compound	system	theory	result
wurtzite-structure GaN with 8.33% of its cation sites occupied by B	zero stress, single Ga44B4N48 SQS, homogeneous polarization switching via the nonpolar h-BN-like phase	r2SCAN+rVV10	volume per cation site (TS) 22.00 Å^3; axial ratio c/a at the transition state 1.537; calculated band-gap energy (at the transition state) 2.33 eV
tetragonal polymorph of ZrO2 (P42/nmc) with germanium replacing 6.25% of the host cations	-2% biaxial strain relative to the polar phase's (111) plane, lowest-energy orientation for this phase, one Zr30Ge2O64 SQS cell	r2SCAN+rVV10	cell volume normalized per cation site 33.45 Å^3; σin-plane, mean (+ tensile, − compressive) -2.0 GPa
Hf0.5Zr0.5O2:(Al,F) in the polar Pca2₁ phase, 3.12% cation-site Al and 1.56% anion-site F	zero stress, single Zr16Hf15AlO63F SQS, homogeneous polarization switching via the tetragonal phase	r2SCAN+rVV10	volume per cation site (TS) 33.55 Å^3; calculated band-gap energy (at the transition state) 4.74 eV
polar orthorhombic (Pca21) Hf0.5Zr0.5O2 with C on 3.12% of the cation sites	stress-free, one quasi-random Zr16Hf15CO64 cell, lowest unconstrained path found for polarization reversal in 32 formula units	r2SCAN+rVV10	volume per cation site (TS) 33.96 Å^3; calculated band-gap energy (at the transition state) 4.61 eV